Simulation summary

## the reaction Ru(C6H6)(chd)* → Ru(cyclo[CH2CHCHCHCHCH])(C6H6)* + H* on Ru(0001) precovered with 7.5 NH per nm², 1.59 nm² cell, chd: 1,3-cyclohexadiene
r2SCAN+rVV10//rev-vdW-DF2 results
remark: the same calculation in rev-vdW-DF2 missed its lab check on clean surfaces' barriers; it binds differently on the clean surface
transition-state destabilization relative to the clean surface, both energies referenced to the gas (positive = less stable): 0.56 eV

## reaction MoH2Cp2* → MoH2(Cp)* + (Cp)* on Mo(110) precovered with 11.4 H per nm², slab cell with a surface area of 1.75 nm²
optB88-vdW//rev-vdW-DF2 results
remark: the same calculation in rev-vdW-DF2 missed its lab check on clean surfaces' barriers; the clean surface was searched harder than the layer; the clean surface's value is doubtful
transition-state destabilization relative to the clean surface, both energies referenced to the gas (positive = less stable): 0.95 eV